Calculated properties

At the r2SCAN ΔSCF on r2SCAN+rVV10 geometries level, a surface Al atom (bonded to F and 3 N; 1.7 Å below the adsorbate-free surface's top heavy atom; one of 3 alike) beside intact adsorbed SiMe3(NMe2) on AlN(0001) slab with three F adatoms per four first-layer Al atoms (1.00 nm⁻² coverage) (remark: its lab check passed, but had no case like this; the slab has an unscreened polarization field; the slab's own field lowers the top's lines by roughly 0.55 eV against the substrate's; its calibration, in a metal, may not carry over; a bond of the surface opens) shows an Al 2p3/2 core-level binding energy (CLBE, from the surface's pre-adsorption vacuum level, aligned to one measured peak) of 79.59 eV. According to HSE06-D3(BJ)//r2SCAN+rVV10, the reaction O-Si(OH)(OEt)2* + H2O → O-Si(OH)2(OEt)* + EtOH (co-reactant's ligand exchange; following O-H* + Si(OEt)4 → O-Si(OEt)3* + EtOH and then O-Si(OEt)3* + H2O → O-Si(OH)(OEt)2* + EtOH; the grafted Si is bonded to one O of the surface) on α-cristobalite SiO2(101) surface with 4.9 single silanol groups/nm² (A_cell = 1.63 nm²) (remark: r2SCAN+rVV10 missed its lab check on barriers; a higher saddle may lie on the way) has an E_act (adsorbed reactants → TS) of 1.35 eV, a transition-state energy relative to the separated reactants of 0.60 eV and a reverse barrier from the adsorbed products of 1.30 eV. According to DD-r2SCAN, Y on Hf's site in HfSiO4 in I41/amd (net spin 1 μB at charge 0 and 0 μB at charge -1) has a mass-weighted atomic displacement between the relaxed 0 and -1 charge states of 3.65 amu^½ Å and a largest shift in atomic position between the relaxed 0 and -1 charge states of 0.37 Å. At the PBE0-D3(BJ)/SMD//B3LYP-D4 level, the cleavage of the Ga–Sb bond by HCl in water for the GaCl2(H2O)-SbH2 cluster model of GaSb (via initial addition of the incoming ligand to the metal, 1 M etchant as a preformed complex, 3 added explicit waters) (remark: this method missed its lab check; the change with temperature is unreliable; the metal has fewer neighbors than in many solids, so may react far more easily than its film; the metal may hold too few waters; ωB97M-V's barriers on metals are below measured ones) shows a log10 of the Eyring rate constant per bond (s⁻¹) at 80 °C and 1 M preassociated etchant of 2.9. At the r2SCAN molecular dynamics level, the recoil ejection of HCl from the surface of initially bare amorphous HfO2 surface modified by 10.0 added HCl per nm² (HCl given 0.4014 eV along the outward surface normal as one unit, without covalent bonds to the substrate, Cl 1.31 Å beneath the top atom, 1.19 nm² cell, T = 0 K, one MD run) (remark: may be off, as the trajectory didn't conserve energy well; a learned potential made the glass) shows an atomic-sphere magnetic moment of the HCl group at t = 35.8 fs of 0.00 μB, an atomic-sphere magnetic moment of the HCl group at t = 74.8 fs of 0.00 μB, an atomic-sphere magnetic moment of the HCl group at t = 119.8 fs of 0.00 μB, an atomic-sphere magnetic moment of the HCl group at t = 169.3 fs of 0.00 μB, an atomic-sphere magnetic moment of the HCl group at t = 224.8 fs of 0.00 μB and an atomic-sphere magnetic moment of the HCl group at t = 286.3 fs of 0.00 μB. According to LDA on r2SCAN+rVV10 geometries, an orthorhombic (Pca2_1) Hf0.5Zr0.5O2(001) ferroelectric capacitor with N-terminated TiN(111) electrodes at zero bias (thickness 8 cation planes, ordered alloy, NaCl-type TiN strained to the film, abrupt single-domain model, cubic fluorite as the polarization reference, top interface with 1/2 additional O per outermost cation, polarization up (toward the top)) (remark: not checked against measurements; an electrode reconstructed) has an out-of-plane E-field in the film (negative if depolarizing) of 2.1 MV/cm. According to r2SCAN+rVV10, a neutral C atom on As's site in clean GaAs(110) surface under +3.0% in-plane strain (in-plane supercell area 1.44 nm²) (remark: this method missed its lab check) has an E(top layer) − E(layer 6) of -0.13 eV, a ΔE_seg(L6→L2), negative for favourable segregation of -0.22 eV, a segregation energy from the 6th to the 3rd atomic layer, negative if favorable of 0.03 eV and an E(layer 4) − E(layer 6) of -0.05 eV. According to PBEsol on HSE06 geometries, the Ca-H pair (Ca(Zr)–H(i)) in monoclinic zirconium(IV) oxide in P21/c, #14 (charge 0, spin 1/2, about C1 symmetry, nucleus: Zr with 7 O at 2.07 to 2.23 Å, 3.56 Å from the atom with the most spin, mean of 2 alike) (remark: this charge is never the stable one) has a CQ(⁹¹Zr) of -21.3 MHz and a net spin within the atom's Voronoi cell of -0.002 electrons. At the hybrid DFT (HSE06) level, interstitial Pt in zinc-blende GaAs in F-43m (charge +1, spin 1/2, about C1 symmetry, nucleus: As with 4 Ga at 2.45 to 2.46 Å, 3.77 Å from the atom with the most spin) shows a net spin within the atom's Voronoi cell of 0.017 electrons, a PAW-sphere s spin population of the atom of 0.001 electrons and an atomic p spin population ρp (PAW sphere) of 0.009 electrons. At the r2SCAN+rVV10 level, Zn/W co-doped rocksalt GaN with 6.25% Zn and 2.08% W on the cation sites (zero stress, one Ga44Zn3WN48 special quasirandom structure (SQS)) shows an effective coordination number of N of 5.9 and a mean N bond length of 2.107 Å. At the r2SCAN+rVV10 level, a gain peak (mostly the Ge-H stretch of GeH bonded to three Ge) in the infrared difference spectrum (after less before, reacting groups only, field normal to the surface, 20 cm-1 line width) of the step SiH4(g) → SiH3* + H* (at the two atoms of one dimer (bare Ge and bare Ge)) on Ge (001) (2×1 phase, Cl-capped elsewhere) (2.6 nm² per periodic cell) (remark: the product may have lower forms) shows a harmonic vibrational frequency of 2097 cm-1. At the r2SCAN ΔSCF level, a hydroxyl's O at interstitial H (charge -1; with two electrons trapped on metals) in amorphous Ga-Zn-O with Ga:Zn = 1:2 (remark: a learned potential made the glass; without the cell's charged background, about 0.2 eV higher per unit of positive charge; some sites may ionize in a larger cell; some sites aren't minima in HSE06; most sites include a lasting rearrangement of the glass; most sites are probably less stable than at charge +1) shows an average O 1s binding energy shift of the 6 O atoms coordinated by 2 Zn, with respect to the O average in the defect-free film of 0.46 eV and an average O 1s binding energy shift of the 8 O atoms coordinated by 3 Zn, with respect to the O average in the defect-free film of 0.96 eV. At the HSE06-D3(BJ)//r2SCAN+rVV10 level, the etch reaction MnCl2(s) + 2 NMe3(g) → MnCl2(NMe3)2(g) of MnCl2 (bulk) in R-3m (remark: only r2SCAN+rVV10 has a lab check's verdict) shows an overall reaction energy per removed atom of 0.16 eV. According to r2SCAN on r2SCAN+rVV10 geometries, F-substituted 2H-MoS2 (P63/mmc, 2.08% of S replaced, N_F = 7.7×10²⁰ cm⁻³) (bulk layered host, neutral dopants in periodic supercell geometry, lattice held at undoped r2SCAN+rVV10 values, site sym. m, w/o SOC) (remark: not checked against measurements; another form is close in energy, and other methods may prefer it) has a theoretical mean energy of the majority-spin in-gap impurity band above the valence band maximum of 0.27 eV, a theoretical in-gap impurity band minimum above the VBM (majority spin) of 0.22 eV, a theoretical top of the majority-spin in-gap impurity band relative to the VBM of 0.29 eV, an electron occupancy of the in-gap impurity band in the majority-spin channel of 100 %, a degree of localisation on F of the majority-spin impurity band in the gap of 6 % and an in-gap IB weight on the NN atoms of F (majority spin, ↑) of 63 %. At the r2SCAN molecular dynamics level, a primary N recoil in disilicon dinitride oxide (sinoite-type, a > b > c, coordinated by 3 Si, 200-atom cell, T = 0 K, initial velocity along [-0.36 -1 0.1], 69° from a bond vector toward a neighbor, aimed to miss the O atom 4.1 Å ahead by 0.2 Å) (remark: not checked against measurements) shows an excess energy of the relaxed damaged cell over the undamaged cell following a recoil of 17.2 eV of 9.94 eV. At the DFT-PBEsol level, the band of the bend of OH bonded to two Al (the 4th highest in wavenumber of 4 such; one mode per cell) at the reacting site after the step O-H* + HfCl4 → O-HfCl3* + HCl on amorphous Al2O3 with 7.2 OH per nm² (1.1 nm² cell) (remark: not checked against measurements; one small patch, and a learned potential made the glass; other bonds also changed, which the equation doesn't show; the product may have lower forms; rough, from few k-points) shows a sum of the two in-plane components of the infrared intensity per cell of 120 km/mol. According to r2SCAN with HSE06 band edges, a Li substitutional on In (Li(In)) in Al3InAs4 in P-43m, #215 (atomically ordered alloy, growth limit most favourable to defect formation, lithium and indium chemical potentials of -1.14 and -0.76 eV, respectively, measured from the elements) (remark: not converged with the cell's size; not checked against measurements) has a charge-state -1 formation energy (EF at the VB maximum) of 2.61 eV. According to harmonic transition-state theory on RPBE//rev-vdW-DF2, SiH2I2(ads) → SiHI2(ads) + H(ads) on Si-terminated tetragonal MoSi2(112), PF3-precovered at 4.0 nm⁻² (slab cell with a surface area of 1.24 nm²) (remark: the surface itself rearranges; the layer rearranges into a lower form than its reference; an adsorbed state may be short-lived; the layer has a lower arrangement that the search missed; the search may have missed a lower arrangement of the layer; only an estimate, as no saddle converged; may be too fast, as any rise to the separated fragments isn't counted) has a log10 of the reverse rate constant in s⁻¹ at 300 °C, per site at unit coverages of -3.4. At the hybrid DFT (HSE06) level, the P-vacancy pair (P(Si)–V(N)) in β-trisilicon tetranitride (3-coordinate N site, mean N–Si bond length 1.74 Å, spin-only moments 0 μB (charge +2) and 1 μB (charge +1)) (remark: one charge is never the lowest (negative U); one vibration describes it poorly; such barriers missed their lab check, and real ones can be far lower) shows a Marcus barrier for electron capture in charge state +2 of 0.90 eV, a classical h⁺ capture barrier (CCD curve crossing, q_initial = +1) of 0.00 eV and a Marcus barrier height for hole trapping at the defect with charge +1 of 0.05 eV. According to r2SCAN on r2SCAN+rVV10 geometries, one N2 molecule in amorphous SiOₓ with x = 1.75 (modelled as Si40O70) (at one cell's lowest site, centred 3.17 Å from the nearest atom of the undisturbed glass, closest contact N to O 3.17 Å) (remark: not checked against measurements; the glass is a bond-switching model) has an E(host + dissolved gas) − E(host) − E(free gas) of -0.08 eV. According to HISS, an As substitutional on O (As(O)) in bixbyite diindium trioxide in Ia-3, #206 (M_tot = 0 μ_B at q = +5, M_tot = 1 μ_B at q = +4, metastable state at q = +5) (remark: it has rearranged away from the named sites; one charge is never the lowest (negative U); an unsure charge correction; one vibration describes it poorly; the host also self-traps holes; from an extrapolated curve; such barriers missed their lab check, and real ones can be far lower) has a Marcus barrier height for hole trapping at the defect with charge +4 of 0.00 eV. According to ωB97X-D3(BJ), gaseous WCl5(NMe3)⁺ (singlet, cation of: pentachloro(trimethylamine)tungsten) has a ZPVE of 3.638 eV. At the RPBE//r2SCAN+rVV10 level, the reaction Ga(en)* + 3 F* → Ga vacancy + GaF3(en)(g) (en = ethylenediamine) at a top Ga atom (originally bonded to 3 F and 2 O) on fluorinated β-Ga2O3(010), with 11.6 F per nm² (1.37 nm² cell) (remark: not checked against measurements; the surface is metastable, as it has a lower form) shows a desorption energy of the volatile etch product of 2.52 eV. At the rev-vdW-DF2 level, Ru(CH2C(CH)CH2)* → Ru* + CH2C(CH)CH2* on RuAl(110) (mixed Al/Ru termination) (remark: this method missed its lab check; the barrier may be far too high, as the path may not begin at the reactant's lowest pose) shows a transition-state energy relative to the adsorbed reactant of 1.03 eV. At the RPBE//rev-vdW-DF2 level, H2 on Ru(10-15) + 2.4 Me-amd/nm² precoverage (1.69 nm² cell, Me-amd: N,N'-dimethylacetamidinate) (remark: the same calculation in rev-vdW-DF2 missed its lab check on clean surfaces; an adsorbed state may be short-lived; it may split as it lands; the clean surface's cell may differ in width) shows a change in adsorption energy relative to the clean surface (positive = weaker binding) of 0.30 eV. At the HSE06 on r2SCAN geometries level, an In atom (bonded to 6 O; 2.85 Å from the defect) at interstitial H (charge +1; as a hydroxyl; nearest metals Ga at 2.4 Å, In at 2.5 Å, In at 2.8 Å, In at 2.9 Å and In at 3.0 Å) in a-InGaZnO (In:Ga:Zn = 3:2:1) (remark: such values missed their lab check, which had only other elements; a learned potential made the glass) shows a ¹¹⁵In C_Q of 205 MHz. According to r2SCAN on r2SCAN+rVV10 geometries, vanadium-doped 2H-MoTe2 (P63/mmc) at a doping level of 4.1×10²⁰ atoms/cm³ (3.12% Mo-site substitution) (layered crystal in bulk form, neutral dopant superlattice, r2SCAN+rVV10 cell parameters of the undoped host, SOC excluded) (remark: not checked against measurements) has a rigid-band Fermi energy measured downward from the valence band edge of the dopant-free host at matched hole density of 0.121 eV and a D(EF) for rigid bands of the pure host at matched hole density of 7.3e+21 per eV per cm³. According to ωB97M-V/SMD//B3LYP-D4, the aqueous cleavage of the Si-N bond of Si(OH)3-NHSiF3 (a cluster model of silicon nitride) by water (helped by H3PO4) (3 further explicit waters, etchant at 1 mol/L, associative path) (remark: this method missed its lab check; in ωB97M-V/SMD it lies below a neighboring minimum, so is no barrier from that side) has a ΔG‡(TS2, H transfer) measured from the separated reactants at 25 °C of 52.0 kJ/mol and a free energy at 25 °C of the third activated complex (cleavage of the Si-N bond) with the separated reactants taken as zero of 44.1 kJ/mol. At the ωB97M-V//r2SCAN+rVV10 level, the reaction Pb(PMe3)* + PMe3(g) → Pb(PMe3)2* at a top Pb atom (originally bonded to 7 F) on β-PbF2 (111) surface (1.35 nm² slab cell) (remark: not checked against measurements; a state may be metastable; crowded by its periodic images) shows a reaction energy of ligand uptake of 0.86 eV. According to DFT-PBEsol, wurtzite AlN co-doped with Zn (8.33% of cation sites) and Zr (8.33% of cation sites) ((0001)-oriented film at -3% epitaxial strain, biaxial, one Al40Zn4Zr4N48 special quasirandom structure, uniform switching through the hexagonal layered (h-BN-type) phase) (remark: the same calculation in r2SCAN+rVV10 missed its lab check; real films switch at far lower fields) has an ideal coercive field from the steepest point of the switching energy profile, forward of 44.1 MV/cm and an Ec (intrinsic, max. path slope, backward) of 43.6 MV/cm. According to r2SCAN+rVV10, GaMe3 adsorbed on 4H-SiC(000-1), with one H on each top C atom (not dissociated, surface concentration 1.02E14 cm-2) (remark: not checked against measurements) has an adsorption energy, defined as E(adsorbate/surface) − E(surface) − E(free adsorbate) of -0.45 eV. At the DFT (LDA) level, perovskite SrTiO3 with 1 Zr for Ti in 4 formula units ((111) film clamped to the lattice of SrRuO3, space group P1, pseudocubic axes a ≤ b ≤ c) (remark: the same calculation in r2SCAN+rVV10 missed its lab check; for one orientation of the dopants; the cell is polar, so this may be a frozen ferroelectric's response; r2SCAN+rVV10 missed a lab check of how strain shifts anatase's soft mode; omits the quantum motion that keeps real SrTiO3 non-polar) shows a relative weight of the soft mode in the phonon part of the permittivity (E ∥ c) of 0.18.